DFT results

formula, system, functional, remark, result
wurtzite CoO(0001) with 5.7 bridging OH per nm² (a model of native cobalt oxide), "reaction [C6H5N]H* + MoO2Cl2 → [C6H5N]MoOCl2(OH)* at a full inhibitor layer of aniline (bound by aniline + OH* → C6H6N* + H2O; 3.6 per nm²), 1.40 nm² surface unit cell", rev-vdW-DF2//r2SCAN+rVV10, not checked against measurements; other bonds change too; this method nearly closes the oxide's gap, reaction energy (from the separated reactants to the adsorbed products) -1.00 eV
"SiOCH model surface of methylated a-SiO2 (2.8 Si-CH3/nm², 1.4 OH/nm²)", "reaction O-H* + Co(iPr-amd)2 → O-Co(iPr-amd)* + HiPr-amd (Co(iPr-amd)2 = bis(N,N'-diisopropylacetamidinato)cobalt) at a full inhibitor layer of (dimethylamino)trimethylsilane (bound by SiMe3(NMe2) + H* → SiC3H9* + C2H7N; 0.7 per nm²), 1.45 nm² surface unit cell", rev-vdW-DF2//r2SCAN+rVV10, not checked against measurements; its electronic state is in doubt; one patch of a glass that a learned potential made; the slab may have a lower form, reaction energy (from the separated reactants to the adsorbed products) -0.78 eV
"bare cubic TaN(100), distorted", "reaction [C2H6N]* + HfCl4 → Cl* + [C2H6N]HfCl3 at a full inhibitor layer of bis(dimethylamino)dimethylsilane (bound by SiMe2(NMe2)2 → SiC4H12N* + C2H6N*; 1.3 per nm²), 1.54 nm² surface unit cell", rev-vdW-DF2//r2SCAN+rVV10, not checked against measurements; in the adsorbed product the ligand only bridges to the surface; its electronic state is in doubt; the ideal slab's distortion is peculiar to this cell, reaction energy (from the separated reactants to the adsorbed products) -0.05 eV
clean Ir(111) surface, "reaction Hf(NMe2)4 → Hf(NMe2)3* + NMe2* (Hf(NMe2)4 = tetrakis(dimethylamido)hafnium), 1.02 nm² surface unit cell", rev-vdW-DF2//r2SCAN+rVV10, not checked against measurements, reaction energy (from the separated reactants to the adsorbed products) -3.09 eV
Ru(0001) slab carrying a complete H adlayer in the fcc hollows, "reaction Ru(tmm)(CO)3 → C7H5O3Ru* + H* (by C-H scission; Ru(tmm)(CO)3 = tricarbonyl(trimethylenemethane)ruthenium), 1.01 nm² surface unit cell", optB88-vdW//r2SCAN+rVV10, not checked against measurements, reaction energy (from the separated reactants to the adsorbed products) 1.25 eV
a-HfO2 slab with 6.7 surface OH per nm², "reaction O-H* + MoCl5 → O-MoCl4* + HCl at a full inhibitor layer of acetylacetone (enol) (bound by Hacac + OH* → C5H7O2* + H2O; 3.3 per nm²), 1.19 nm² surface unit cell", HSE06-D3(BJ)//r2SCAN+rVV10, "not checked against measurements; a product has no bond to the surface, and might desorb; a surface atom is drawn up, over an unknown barrier; one patch of a glass that a learned potential made", reaction energy (from the separated reactants to the adsorbed products) -1.46 eV; reaction energy (from the separated reactants to the separated products) -1.26 eV
amorphous Si3N4 with 4.3 NH2 and 4.3 NH per nm², "reaction N-H* + Ru(EtCp)2 → N-Ru(EtCp)* + EtCpH (Ru(EtCp)2 = bis(ethylcyclopentadienyl)ruthenium) at a full inhibitor layer of (3-aminopropyl)triethoxysilane (bound by APTES → SiC9H22NO3* + H*; 1.7 per nm²), less one molecule per cell,, 1.16 nm² cell", r2SCAN+rVV10, not checked against measurements; its edge-sharing tetrahedra may be unusually reactive; one patch of a glass that a learned potential made; the slab has a lower form, reaction energy (from the separated reactants to the adsorbed products) 1.03 eV
"Al2O3 (amorphous, bare surface)", "reaction Ru(tmm)(CO)3 → Ru(tmm)(CO)2* + CO (Ru(tmm)(CO)3 = tricarbonyl(trimethylenemethane)ruthenium) at a full inhibitor layer of aniline (bound by aniline → C6H6N* + H*; 2.7 per nm²), less one molecule per cell,, 1.11 nm² surface unit cell", optB88-vdW//r2SCAN+rVV10, not checked against measurements; one patch of a glass that a learned potential made, reaction energy (from the separated reactants to the adsorbed products) 0.72 eV; reaction energy (from the separated reactants to the separated products) 0.54 eV
bare W(110), "reaction [C4H9S]* + Hf(NO3)4 → NO3* + [C4H9S]Hf(NO3)3 at a full inhibitor layer of butanethiol (bound by BuSH → C4H9S* + ½ H2; 6.1 per nm²), less one molecule per cell,, 1.48 nm² cell", optB88-vdW//r2SCAN+rVV10, not checked against measurements; other bonds change too; the reference layer relaxed to a lower form, reaction energy (from the separated reactants to the separated products) -4.95 eV
"amorphous Si2N2O with 1.7 NH2, 3.4 OH and 3.4 NH per nm²", "reaction O-H* + Ru(dmbd)(CO)3 → O-Ru(CO)3(dmbd·H)* (Ru(dmbd)(CO)3 = tricarbonyl(2,3-dimethylbutadiene)ruthenium), 1.18 nm² cell", HSE06-D3(BJ)//r2SCAN+rVV10, not checked against measurements; its edge-sharing tetrahedra may be unusually reactive; one patch of a glass that a learned potential made; the slab has a lower form, "reaction energy (from the separated reactants to the adsorbed products, with the surface annealed) -0.31 eV"
"TiN(111), with a full layer of NH in the places of the next N", "reaction N-H* + RuCp2 → N-Ru(C5H5)* + CpH (RuCp2 = bis(cyclopentadienyl)ruthenium), 0.93 nm² cell", r2SCAN+rVV10, not checked against measurements; the gaseous product is hardly bound there, reaction energy (from the separated reactants to the adsorbed products) 1.81 eV
hydroxylated hexagonal La2O3(0001) slab with a surface OH concentration of 10.0 nm⁻², "reaction Ru(dmbd)(CO)3 → Ru(dmbd)(CO)2* + CO (Ru(dmbd)(CO)3 = tricarbonyl(2,3-dimethylbutadiene)ruthenium), 1.20 nm² surface unit cell", HSE06-D3(BJ)//r2SCAN+rVV10, "not checked against measurements; the slab has a lower form; the surface has many forms, and lower ones may exist", reaction energy (from the separated reactants to the adsorbed products) -0.37 eV; reaction energy (from the separated reactants to the separated products) -0.08 eV; desorption energy of the gaseous product 0.30 eV
clean Co(0001) surface, "reaction Ru(tmm)(CO)3 → Ru(tmm)(CO)2* + CO* (Ru(tmm)(CO)3 = tricarbonyl(trimethylenemethane)ruthenium) at a full inhibitor layer of butanal (bound by butanal → C4H7O* + ½ H2; 6.1 per nm²), less one molecule per cell,, 1.47 nm² surface unit cell", r2SCAN+rVV10, "not checked against measurements; a spectator ligand has slipped on or left its metal; the inhibitors move aside, over an unknown barrier; the reference layer relaxed to a lower form", reaction energy (from the separated reactants to the adsorbed products) 1.07 eV
clean Cu(111) surface, "reaction Ru(EtCp)(dmpd) → C14H19Ru* + H* (by C-H scission; Ru(EtCp)(dmpd) = (2,4-dimethylpentadienyl)(ethylcyclopentadienyl)ruthenium) at a full inhibitor layer of butanethiol (bound by BuSH → C4H9S* + ½ H2; 6.1 per nm²), less one molecule per cell,, 1.48 nm² surface unit cell", optB88-vdW//r2SCAN+rVV10, "not checked against measurements; a product has no bond to the surface, and might desorb", reaction energy (from the separated reactants to the adsorbed products) 0.52 eV
clean NiAl(110), "reaction [C4H9S]* + Hf(NMe2)4 → NMe2* + [C4H9S]Hf(NMe2)3 (Hf(NMe2)4 = tetrakis(dimethylamido)hafnium) at a full inhibitor layer of butanethiol (bound by BuSH → C4H9S* + ½ H2; 6.5 per nm²), 0.92 nm² surface unit cell", optB88-vdW//r2SCAN+rVV10, "not checked against measurements; a surface atom is drawn up, over an unknown barrier", reaction energy (from the separated reactants to the adsorbed products) 0.70 eV
"bare CoSi2(111), ending in a Si-Co-Si trilayer", "reaction [C6H6N]* + Ru(tmm)(CO)3 → [C6H6N]Ru(tmm)(CO)2* + CO (Ru(tmm)(CO)3 = tricarbonyl(trimethylenemethane)ruthenium) at a full inhibitor layer of aniline (bound by aniline → C6H6N* + H*; 3.6 per nm²), less one molecule per cell,, 1.10 nm² cell", optB88-vdW//r2SCAN+rVV10, not checked against measurements, reaction energy (from the separated reactants to the adsorbed products) -0.33 eV; reaction energy (from the separated reactants to the separated products) 1.12 eV
clean TiC(100), "reaction Ru(dmbd)(CO)3 → C9H9O3Ru* + H* (by C-H scission; Ru(dmbd)(CO)3 = tricarbonyl(2,3-dimethylbutadiene)ruthenium), 1.21 nm² surface unit cell", RPBE//r2SCAN+rVV10, not checked against measurements, "reaction energy (from the separated reactants to the adsorbed products, with the surface annealed) 1.58 eV"
"Ge(100)-(2×1), with one H on each dimer atom", "reaction Ge-H* + MoCl5 → Ge-MoCl4* + HCl, 1.28 nm² cell", HSE06-D3(BJ)//r2SCAN+rVV10, not checked against measurements, reaction energy (from the separated reactants to the adsorbed products) -1.28 eV; reaction energy (from the separated reactants to the separated products) -0.98 eV; desorption energy of the gaseous product 0.31 eV
clean Mo(110) surface, "reaction Ru(cymene)(chd) → C16H21Ru* + H* (by C-H scission; Ru(cymene)(chd) = (1,3-cyclohexadiene)(p-cymene)ruthenium), 1.12 nm² surface unit cell", RPBE//r2SCAN+rVV10, not checked against measurements, reaction energy (from the separated reactants to the adsorbed products) 0.25 eV
amorphous TiO2 with 4.1 OH·nm⁻² following the surface reaction O-H* + Mo(cht)(CO)3 → O-Mo(CO)3(cht·H)*, "reaction Mo(CO)3(cht·H)* + H2 → Mo(CO)2(cht·H)(H2)* + CO, 1.46 nm² surface unit cell", ωB97M-V//r2SCAN+rVV10, not checked against measurements; one patch of a glass that a learned potential made, reaction energy (from the separated reactants to the adsorbed products) 0.36 eV; reaction energy (from the separated reactants to the separated products) 0.71 eV; desorption energy of the gaseous product 0.35 eV
"AlN(0001), with NH2 on three in four of the top Al atoms and NH3 on the rest, carrying the product of RuCpEt(CO)2 → Ru(C5H5)Et(CO)* + CO", "reaction Ru(C5H5)Et(CO)* + H2 → RuH(C5H5)(CO)* + C2H6, 1.00 nm² cell", r2SCAN+rVV10, not checked against measurements; the polar slab has an unscreened field; the precursor's own reaction is doubtful, reaction energy (from the separated reactants to the separated products) -0.95 eV
"amorphous MoO3, OH coverage 4.1 nm⁻² (native MoOx model)", "reaction [C2H5O]* + Ru(EtCp)2 → EtCp* + [C2H5O]Ru(EtCp) (Ru(EtCp)2 = bis(ethylcyclopentadienyl)ruthenium) at a full inhibitor layer of ethanol (bound by EtOH + OH* → C2H5O* + H2O; 3.4 per nm²), less one molecule per cell,, 1.46 nm² surface unit cell", optB88-vdW//r2SCAN+rVV10, not checked against measurements; one patch of a glass that a learned potential made, reaction energy (from the separated reactants to the separated products) 2.06 eV
clean Rh(111) surface, "reaction HfCl4 → HfCl3* + Cl* at a full inhibitor layer of (dimethylamino)trimethylsilane (bound by SiMe3(NMe2) → SiC5H14N* + ½ H2; 2.0 per nm²), 0.99 nm² surface unit cell", optB88-vdW//r2SCAN+rVV10, "not checked against measurements; its electronic state is in doubt; r2SCAN+rVV10's magnetism here may be an artefact; the inhibitors move aside, over an unknown barrier", reaction energy (from the separated reactants to the adsorbed products) -1.07 eV
amorphous WO3 with 4.1 OH/nm² (model of the native oxide on W), "reaction MoCl5 → MoCl4* + Cl* at a full inhibitor layer of trimethoxy(propyl)silane (bound by Si(nPr)(OMe)3 + H* → SiC5H13O2* + CH4O; 2.0 per nm²), 1.46 nm² surface unit cell", rev-vdW-DF2//r2SCAN+rVV10, not checked against measurements; one patch of a glass that a learned potential made, reaction energy (from the separated reactants to the adsorbed products) -0.32 eV
"Si0.5Ge0.5(100) with Si–Ge dimers each carrying OH on the Si and H on the Ge, the OH alternating sides along the row", "reaction O-[C3H9Si]* + HfCl4 → O-HfCl3* + [C3H9Si]Cl at a full inhibitor layer of (dimethylamino)trimethylsilane (bound by SiMe3(NMe2) + H* → SiC3H9* + C2H7N; 3.3 per nm²), 1.22 nm² surface unit cell", ωB97M-V//r2SCAN+rVV10, not checked against measurements; one random arrangement of the alloy, reaction energy (from the separated reactants to the adsorbed products) 1.56 eV; reaction energy (from the separated reactants to the separated products) 0.16 eV
hydroxylated monoclinic ZrO2(-111) with 4.5 bridging OH nm⁻², "reaction C2H5O* + H2O → EtOH + OH* at a full inhibitor layer of ethanol (bound by EtOH + OH* → C2H5O* + H2O; 4.5 per nm²), 1.33 nm² surface unit cell", r2SCAN+rVV10, this method missed its lab check on layers' densities and losses, reaction energy (from the separated reactants to the adsorbed products) -0.39 eV